Calculated properties

La2AsSb (P4/mmm) / DFT-HSE06 / second-order elastic constant C33 147.1 GPa / second-order elastic constant C44 27.20 GPa / isotropic Poisson ratio (VRH) 0.241 / polycrystalline P-wave velocity 4.304 km s⁻¹ / transverse acoustic velocity vT in polycrystalline form 2.513 km s⁻¹ / Debye characteristic temperature from elastic data 260.6 K
Cs3RbN6Br2 (P4) / DFT-PBEsol / second-order elastic constant C33 28.34 GPa / second-order elastic constant C44 7.09 GPa / isotropic Poisson ratio (VRH) 0.277 / polycrystalline P-wave velocity 2.680 km s⁻¹ / transverse acoustic velocity vT in polycrystalline form 1.489 km s⁻¹ / Debye characteristic temperature from elastic data 166.8 K
Ba₃Ga₂WO₉ (P3̄m1) / DFT-PBEsol / second-order elastic constant C33 300.8 GPa / second-order elastic constant C44 59.71 GPa / isotropic Poisson ratio (VRH) 0.300 / polycrystalline P-wave velocity 5.618 km s⁻¹ / transverse acoustic velocity vT in polycrystalline form 3.000 km s⁻¹ / Debye characteristic temperature from elastic data 427.2 K
Na₂ZnSiS₄ (I4̄) / DFT-PBEsol / second-order elastic constant C33 31.03 GPa / second-order elastic constant C44 22.45 GPa / isotropic Poisson ratio (VRH) 0.383 / polycrystalline P-wave velocity 4.357 km s⁻¹ / transverse acoustic velocity vT in polycrystalline form 1.898 km s⁻¹ / Debye characteristic temperature from elastic data 228.7 K
Pb₄Si₃C (P3m1) / DFT (LDA) / second-order elastic constant C33 137.1 GPa / second-order elastic constant C44 28.33 GPa / isotropic Poisson ratio (VRH) 0.268 / polycrystalline P-wave velocity 3.725 km s⁻¹ / transverse acoustic velocity vT in polycrystalline form 2.098 km s⁻¹ / Debye characteristic temperature from elastic data 237.8 K
CaNi₂Si₂N (I4/mmm) / DFT-HSE06 / second-order elastic constant C33 307.3 GPa / second-order elastic constant C44 69.48 GPa / isotropic Poisson ratio (VRH) 0.337 / polycrystalline P-wave velocity 6.719 km s⁻¹ / transverse acoustic velocity vT in polycrystalline form 3.332 km s⁻¹ / Debye characteristic temperature from elastic data 467.3 K
Ti3C2N (P-3m1) / DFT-PBEsol / second-order elastic constant C33 549.5 GPa / second-order elastic constant C44 217.8 GPa / unscreened plasma energy averaged over polarisation directions 5.098 eV / intraband plasma energy for polarisation parallel to the basal plane 5.422 eV / bare c-axis plasma frequency ωp,c 4.380 eV / ⟨ρλ⟩ (orientational average) 12.37 10⁻¹⁶ Ω m²
Sr2CN2F2 (P-3m1) / HISS / second-order elastic constant C33 129.8 GPa / second-order elastic constant C44 12.12 GPa / isotropic Poisson ratio (VRH) 0.359 / polycrystalline P-wave velocity 5.160 km s⁻¹ / transverse acoustic velocity vT in polycrystalline form 2.417 km s⁻¹ / Debye characteristic temperature from elastic data 316.7 K
SnGeTe₃ (P3̄1m) / DFT (LDA) / second-order elastic constant C33 41.64 GPa / second-order elastic constant C44 9.98 GPa / isotropic Poisson ratio (VRH) 0.334
Al₂SnS (I4̄2d) / DFT (LDA) / second-order elastic constant C33 87.69 GPa / second-order elastic constant C44 37.34 GPa / isotropic Poisson ratio (VRH) 0.289 / polycrystalline P-wave velocity 5.191 km s⁻¹ / transverse acoustic velocity vT in polycrystalline form 2.826 km s⁻¹ / Debye characteristic temperature from elastic data 326.4 K
Nb5Ni (P4/mmm) / DFT-PBEsol / second-order elastic constant C33 278.5 GPa / second-order elastic constant C44 26.32 GPa / isotropic Poisson ratio (VRH) 0.413 / polycrystalline P-wave velocity 5.177 km s⁻¹ / transverse acoustic velocity vT in polycrystalline form 1.992 km s⁻¹ / Debye characteristic temperature from elastic data 264.8 K
SrAuH₃ (R3m) / DFT (LDA) (remark: doubtful: it relaxed to a cell whose proportions differ from the given one's by over 8%) / second-order elastic constant C33 53.82 GPa / second-order elastic constant C44 10.71 GPa / isotropic Poisson ratio (VRH) 0.305 / polycrystalline P-wave velocity 2.994 km s⁻¹ / transverse acoustic velocity vT in polycrystalline form 1.584 km s⁻¹ / Debye characteristic temperature from elastic data 225.0 K
La₃N₂ (R3̄m) / rVV10 / second-order elastic constant C33 93.67 GPa / second-order elastic constant C44 0.98 GPa / isotropic Poisson ratio (VRH) 0.399
La₄Au₂O (I4/mmm) / DFT-HSE06 / second-order elastic constant C33 109.2 GPa / second-order elastic constant C44 18.21 GPa / isotropic Poisson ratio (VRH) 0.345 / polycrystalline P-wave velocity 3.478 km s⁻¹ / transverse acoustic velocity vT in polycrystalline form 1.692 km s⁻¹ / Debye characteristic temperature from elastic data 188.4 K
Ba2Zn2SiGa (P-6m2) / DFT-PBEsol / second-order elastic constant C33 67.66 GPa / second-order elastic constant C44 22.19 GPa / unscreened plasma energy averaged over polarisation directions 3.243 eV / intraband plasma energy for polarisation parallel to the basal plane 3.939 eV / bare c-axis plasma frequency ωp,c 0.713 eV / ⟨ρλ⟩ (orientational average) 25.08 10⁻¹⁶ Ω m²
BaPdGa₃ (I4mm) / DFT-PBEsol / second-order elastic constant C33 104.8 GPa / second-order elastic constant C44 36.85 GPa / unscreened plasma energy averaged over polarisation directions 5.185 eV / intraband plasma energy for polarisation parallel to the basal plane 5.578 eV / bare c-axis plasma frequency ωp,c 4.292 eV / ⟨ρλ⟩ (orientational average) 12.97 10⁻¹⁶ Ω m²
Ti₃WPt₂ (P4/mmm) / DFT-PBEsol / second-order elastic constant C33 336.1 GPa / second-order elastic constant C44 62.92 GPa / unscreened plasma energy averaged over polarisation directions 4.652 eV / intraband plasma energy for polarisation parallel to the basal plane 4.914 eV / bare c-axis plasma frequency ωp,c 4.076 eV / ⟨ρλ⟩ (orientational average) 9.287 10⁻¹⁶ Ω m²
MgGeTeO₆ (P312) / DFT-PBEsol / second-order elastic constant C33 158.9 GPa / second-order elastic constant C44 53.46 GPa / isotropic Poisson ratio (VRH) 0.267 / polycrystalline P-wave velocity 6.417 km s⁻¹ / transverse acoustic velocity vT in polycrystalline form 3.620 km s⁻¹ / Debye characteristic temperature from elastic data 540.5 K
CdZn₆S₇ (R3m) / PBE0 / second-order elastic constant C33 136.8 GPa / second-order elastic constant C44 26.83 GPa / isotropic Poisson ratio (VRH) 0.312 / polycrystalline P-wave velocity 5.231 km s⁻¹ / transverse acoustic velocity vT in polycrystalline form 2.737 km s⁻¹ / Debye characteristic temperature from elastic data 332.3 K
NaPSe₂ (R3̄m) / DFT-PBEsol / second-order elastic constant C33 74.74 GPa / second-order elastic constant C44 26.38 GPa / isotropic Poisson ratio (VRH) 0.238 / polycrystalline P-wave velocity 4.632 km s⁻¹ / transverse acoustic velocity vT in polycrystalline form 2.717 km s⁻¹ / Debye characteristic temperature from elastic data 324.4 K
Ti4Ga3Hg (I4/mmm) / DFT-PBEsol / second-order elastic constant C33 190.0 GPa / second-order elastic constant C44 107.0 GPa / isotropic Poisson ratio (VRH) 0.276 / polycrystalline P-wave velocity 5.283 km s⁻¹ / transverse acoustic velocity vT in polycrystalline form 2.937 km s⁻¹ / Debye characteristic temperature from elastic data 387.9 K
ScGeSbSe₄ (R3m) / DFT (LDA) / second-order elastic constant C33 62.63 GPa / second-order elastic constant C44 38.08 GPa / isotropic Poisson ratio (VRH) 0.232
InSnSe₃ (P3̄1m) / rVV10 / second-order elastic constant C33 33.85 GPa / second-order elastic constant C44 3.02 GPa / isotropic Poisson ratio (VRH) 0.347
Lu₂YBiO₆ (R3) / DFT-PBEsol / second-order elastic constant C33 160.2 GPa / second-order elastic constant C44 61.76 GPa / isotropic Poisson ratio (VRH) 0.314 / polycrystalline P-wave velocity 5.007 km s⁻¹ / transverse acoustic velocity vT in polycrystalline form 2.606 km s⁻¹ / Debye characteristic temperature from elastic data 357.9 K
strontium thioaluminate (I422) / DFT-PBEsol / second-order elastic constant C33 126.7 GPa / second-order elastic constant C44 25.23 GPa / isotropic Poisson ratio (VRH) 0.241 / polycrystalline P-wave velocity 5.106 km s⁻¹ / transverse acoustic velocity vT in polycrystalline form 2.982 km s⁻¹ / Debye characteristic temperature from elastic data 347.4 K
LiAlC₂O₆ (R3̄) / DFT-PBEsol / second-order elastic constant C33 120.6 GPa / second-order elastic constant C44 24.18 GPa / isotropic Poisson ratio (VRH) 0.232 / polycrystalline P-wave velocity 7.294 km s⁻¹ / transverse acoustic velocity vT in polycrystalline form 4.309 km s⁻¹ / Debye characteristic temperature from elastic data 691.5 K
NbWS₃Se (P3m1) / HSE06+D3(BJ) / second-order elastic constant C33 88.90 GPa / second-order elastic constant C44 19.84 GPa / isotropic Poisson ratio (VRH) 0.237
BePbN₂ (I4̄2d) / DFT-PBEsol / second-order elastic constant C33 207.2 GPa / second-order elastic constant C44 109.6 GPa / isotropic Poisson ratio (VRH) 0.262 / polycrystalline P-wave velocity 5.407 km s⁻¹ / transverse acoustic velocity vT in polycrystalline form 3.069 km s⁻¹ / Debye characteristic temperature from elastic data 446.5 K
V₄C₂SSe (P6̄m2) / DFT-HSE06 / second-order elastic constant C33 355.7 GPa / second-order elastic constant C44 122.4 GPa / isotropic Poisson ratio (VRH) 0.326 / polycrystalline P-wave velocity 7.189 km s⁻¹ / transverse acoustic velocity vT in polycrystalline form 3.651 km s⁻¹ / Debye characteristic temperature from elastic data 538.3 K
KScCdF₆ (P312) / DFT-PBEsol / second-order elastic constant C33 23.44 GPa / second-order elastic constant C44 11.92 GPa / isotropic Poisson ratio (VRH) 0.312 / polycrystalline P-wave velocity 3.683 km s⁻¹ / transverse acoustic velocity vT in polycrystalline form 1.924 km s⁻¹ / Debye characteristic temperature from elastic data 247.5 K
Sn₂Si₇C (R3m) / DFT-PBEsol / second-order elastic constant C33 186.4 GPa / second-order elastic constant C44 41.28 GPa / isotropic Poisson ratio (VRH) 0.270 / empirical Vickers hardness estimate 7.075 GPa / polycrystalline P-wave velocity 6.397 km s⁻¹ / transverse acoustic velocity vT in polycrystalline form 3.593 km s⁻¹
W₂Al (I4/mcm) / DFT-HSE06 / second-order elastic constant C33 428.2 GPa / second-order elastic constant C44 122.5 GPa / isotropic Poisson ratio (VRH) 0.296 / polycrystalline P-wave velocity 5.396 km s⁻¹ / transverse acoustic velocity vT in polycrystalline form 2.906 km s⁻¹ / Debye characteristic temperature from elastic data 390.4 K